Simulation summary

With rev-vdW-DF2, we obtain for the reaction 3 Al3Ti(s) + Al(CH3)3(g) → 3 TiC(s) + 10 Al(s) + 9/2 H2(g) (remark: this method missed its lab check, putting depositions too far uphill) an electronic reaction energy of 0.19 eV, a reaction free energy with each gas at 1 bar (200 °C) of -2.32 eV, a reaction free energy with each gas at 1 bar (300 °C) of -2.67 eV and a reaction free energy with each gas at 1 bar (400 °C) of -3.02 eV. Calculations on a Zn atom (bonded to 4 O; 3.86 Å from the defect) at an O vacancy (charge 0; the missing O was bonded to 2 In and 1 Zn; nearest metals Zn at 1.7 Å, In at 1.7 Å, In at 2.1 Å, In at 3.2 Å and In at 3.4 Å) in amorphous indium zinc oxide with an atomic In:Zn ratio of 1:1 with r2SCAN (remark: not checked against measurements; a learned potential made the glass; with the core hole its sign may differ) yield an initial-state Zn 1s binding-energy shift (relative to its element's mean in the defect-free film) of -0.04 eV and an initial-state Zn 1s binding-energy shift (relative to the same atom without the defect) of 0.07 eV. Calculations on Zn on Al's site in wurtzite AlN in P63mc (charge -1) with r2SCAN (remark: such values missed their lab check, which had only other elements) yield an initial-state Al 2p binding-energy shift from the perfect crystal (mean over 12 atoms 3.1 Å from the defect's centre) of -0.61 eV. With HSE06 on r2SCAN geometries, we obtain for a Ga atom (neighbours O at 1.84, 1.88, 1.93 and 1.95 Å; nearest metal In at 2.97 Å; 1.8 Å from the defect) at an O vacancy (charge +1; the missing O was bonded to 1 In, 2 Ga and 1 Zn; nearest metals Ga at 1.8 Å, Ga at 1.9 Å, In at 2.2 Å, Zn at 2.2 Å and In at 3.7 Å) in amorphous In-Ga-Zn oxide (In:Ga:Zn = 2:1:1) (remark: a learned potential made the glass; this form is never the stable one in HSE06) a net s spin on the atom (in its PAW sphere) of 0.018 electrons, a net p spin on the atom (in its PAW sphere) of 0.025 electrons and a net d spin on the atom (in its PAW sphere) of 0.014 electrons. With r2SCAN, we obtain for an O atom (bonded to 2 In, 1 Ga and 1 Zn; 2.70 Å from the defect) at an O vacancy holding two H (charge 0; as two H on metals; the missing O was bonded to 3 In; nearest metals In at 2.0 Å, In at 2.4 Å, In at 2.5 Å, In at 2.6 Å and In at 3.1 Å) in non-crystalline In–Ga–Zn oxide with [In]:[Ga]:[Zn] = 5:1:6 (remark: not checked against measurements; a learned potential made the glass; includes a lasting rearrangement of the glass; with the core hole its sign may differ) an initial-state O 1s binding-energy shift (relative to its element's mean in the defect-free film) of 0.63 eV and an initial-state O 1s binding-energy shift (relative to the same atom without the defect) of -0.01 eV. With r2SCAN+rVV10, we obtain for antipolar orthorhombic (Pbca) HfO2 with Ca on 3.12% of the cation sites and compensating vacancies on 1.56% of the O sites (clamped to the polar phase's (111) plane at 0% biaxial strain, in its own lowest orientation, one quasi-random Hf31CaO63 cell) (remark: not checked against measurements) an energy relative to the polar Pca21 film of -16.8 meV per formula unit. Calculations on Ir on Si's site in alpha-quartz SiO2 in P3221 (in its lowest form at each charge) with r2SCAN (remark: not checked against measurements) yield a transition level above valence band (0/-1) of 3.56 eV, a pressure coefficient of the transition level's height above the valence band (0/-1) of -143 meV/GPa and a pressure coefficient of the transition level's depth below the conduction band (0/-1) of 236 meV/GPa. Calculations on N on C's site at the intrinsic stacking fault on (111) in SiC in F-43m (charge +1, relative to its site in the bulk on the polar fault's lower-energy side) with r2SCAN (VASP) (remark: not checked against measurements; uncertain by about 0.01 eV from the potential step across the fault) yield a site energy (0.3 Å from the fault's middle towards the anion face, in hexagonal stacking) of 0.175 eV, a site energy (2.2 Å from the fault's middle towards the cation face, in hexagonal stacking) of 0.038 eV, a site energy (2.8 Å from the fault's middle towards the anion face, in cubic stacking) of 0.263 eV, a site energy (4.7 Å from the fault's middle towards the cation face, in cubic stacking) of 0.003 eV and a site energy (12.3 Å from the fault's middle towards the cation face, in cubic stacking) of -0.001 eV. With HISS, we obtain for a N3≡Ga• dangling bond near the Si3N4/GaN polar-face interfaces (0.6 Å from the Si3N4/Ga-face GaN(0001) interface (interface 1), on the GaN side) (remark: one site in one model; shallow levels aren't counted) a stable charge with the Fermi level at the VBM of GaN of 1 e and a stable charge with the Fermi level at the CBM of GaN of -1 e. With HSE06 on r2SCAN geometries, we obtain for a Zn atom (bonded to 5 O; to 4 O without the defect; 2.69 Å from the defect) at interstitial H (charge -1; as a hydroxyl; nearest metals Zn at 2.5 Å, In at 2.7 Å, Zn at 2.7 Å, Ga at 3.0 Å and Zn at 3.2 Å) in amorphous InGaZnO4 with a low mass density of 5.24 g cm⁻³ (remark: such values missed their lab check; a learned potential made the glass; metals trap two of the electrons, and in HSE06 such forms are almost never as stable as charge +1; includes a lasting rearrangement of the glass) a quadrupole coupling C_Q of ⁶⁷Zn of -21.0 MHz. Calculations on an O atom (bonded to 2 Ga and 2 Zn; to 2 Ga and 1 Zn without the defect; 3.70 Å from the defect) at an O vacancy holding one H (charge -1; as H on metal; the missing O was bonded to 2 Ga and 1 Zn; nearest metals Ga at 1.2 Å, Ga at 1.8 Å, Zn at 2.5 Å, Ga at 3.3 Å and Ga at 3.3 Å) in amorphous gallium zinc oxide with an atomic Ga:Zn ratio of 5:1 with LAK on r2SCAN geometries (remark: such values missed their lab check; a learned potential made the glass; metals trap two of the electrons, and in HSE06 such forms are almost never as stable as charge +1) yield a quadrupole coupling C_Q of ¹⁷O of -2.19 MHz. With B2GP-PLYP-D3(BJ)//ωB97X-D3(BJ), we obtain for the gas-phase DEA reaction CF3CH2CH3 + e⁻ → CH3CHCF3 + H⁻ (parent molecule: 1,1,1-trifluoropropane) (remark: not checked against measurements) a thermochemical threshold energy at 0 K of 3.69 eV.